Q: What does vdW-DF-cx give for ordered Nb0.5Ta0.5Al3 (C2/m, No. 12)?
A: The density of states within about 0.2 eV of the Fermi level is 0.161 states/eV per atom.

Q: What does BEEF-vdW give for Sr2Fe3O5 (Cmmm, No. 65)?
A: The density of states within about 0.2 eV of the Fermi level is 0.559 states/eV per atom, the spin polarisation near the Fermi level is -73.17 % and the largest spin moment on one atom is 3.132 μB.

Q: What does r2SCAN meta-GGA give for Zr2O (Pnnm)?
A: The density of states within about 0.2 eV of the Fermi level is 0.403 states/eV per atom, the Drude plasma energy (mean over directions) is 3.168 eV and the resistivity times mean free path, ρλ (mean over directions) is 20.64 10⁻¹⁶ Ω m².

Q: What does HSE06 hybrid DFT give for VW (Amm2) (remark: doubtful)?
A: The density of states within about 0.2 eV of the Fermi level is 0.880 states/eV per atom.